When a thin film exposing the (100) face of LaAgAsF (~8 Å thick, indexed on the ordered crystal's axes, outermost F replaced by H) is calculated with WC, the electron work function is 3.59 eV.